DFT results

Within GGA-PBE, LiZn2InS4 in I-42m (at 0.5 GPa) is found to have a volume of 21.4 Å³/atom.
Co3Ir in Pmm2 was studied in GGA-PBE, where its volume equals 11.9 Å³/atom.
Within r²SCAN, cubic KLaHf2O6 in Fm-3m, cubic (at 6 GPa) is found to have a volume of 13.5 Å³/atom.
monoclinic MgCdCu2O4 in Pm, monoclinic was studied in GGA-PBEsol, where its volume equals 12.3 Å³/atom.
Within PW91, Ga2AlAs3 in P3m1 is found to have a volume of 23.8 Å³/atom.
trigonal Eu3CdNb2O9 in P-3m1, trigonal was studied in PBE+U, where its volume equals 14.7 Å³/atom.
tetragonal CSi9 in I-4, tetragonal was studied in r²SCAN, where its volume equals 17.6 Å³/atom.
cubic AlBiO3 (at 5 GPa) was studied in PET-OMat-S+D3(BJ) (machine-learned potential), where its volume equals 10.4 Å³/atom.